{"formula": "O dangling bond (backed by one Si) with added H near the interface of amorphous SiO2 on monolayer MoS2", "case": "1.1 Å into the amorphous SiO2 from interface 1", "xc": "HISS", "remark": "one site in one model; shallow levels aren't counted; a lower structure may be missing", "stable net charge for a Fermi energy anywhere between the band edges of the MoS2 monolayer [e]": 0.00}